Simulation summary

cyanogen [#61], +2% biaxial strain in the (001) plane / DFT-LDA / theoretical electronic band gap: 4.77 eV